r2SCAN+D4 gives ordered CuGa$_{0.5}$Al$_{0.5}$O$_2$ (P-3m1) (remark: doubtful) a hole conductivity effective mass (directional harmonic mean) of 3.247 m0.
DFT-PBE gives La$_4$N$_2$Se$_3$ (Pnnm) a calculated band gap E$_g$ of 1.1 eV.